We ran r2SCAN, with HSE06's ε∞ on MnGa4O8 in C2/m, #12 and found that its total (electronic + ionic) dielectric constant is 12.0.